{"formula": "Pd₄AsS₇", "sg": "P1, #1", "xc": "r2SCAN", "magnetic moment [μB/atom]": 0.00}
{"formula": "SrCa3Mn8O16", "sg": "Pm", "xc": "r2SCAN+U", "E_form [eV/atom]": -2.41}